Calculated properties

an O vacancy near the interface of amorphous HfO2 on amorphous In3GaZn2O8, 2.9 Å into the amorphous In3GaZn2O8 from interface 1, at a site bonded to 2 Ga + 2 In / HISS (remark: one site in one model; one charge is only metastable; the glass itself may hold the carrier; includes a wider rearrangement of the stack; not converged with the cell's size; a charge may be bound only by the small cell; a lower structure may be missing; the same calculation in HSE06 missed its lab check) / Fermi level above the amorphous In₃GaZn₂O₈ VBM at which charge states +2 and +1 have equal formation energy: 3.35 eV
V_O + N near the interface of a-Al₂O₃ on a-In₃GaZn₂O₈, in the amorphous In₃GaZn₂O₈, 0.6 Å away from interface 2 / HISS (remark: one site in one model; the same calculation in HSE06 missed its lab check) / Fermi level above the amorphous In₃GaZn₂O₈ VBM at which charge states +1 and 0 have equal formation energy: 2.04 eV